First-principles data

The band of the O-H stretch of weakly hydrogen-bonded OH bonded to Ru and Si (one mode per cell) at the reacting site after the step Ru(chd)(CO)3 → Ru(chd)(CO)2* + CO (chd = 1,3-cyclohexadiene) on α-cristobalite SiO₂(101) surface with 4.9 single silanol groups per nm² (lateral cell size 1.6 nm²) was studied in r2SCAN+rVV10 (remark: the product may have lower forms), where its mean bond distance of the stretching bonds equals 0.970 Å, its Cartesian interatomic force constant along the bond equals 46.3 eV/Å² and its H···O hydrogen bond distance equals 2.39 Å.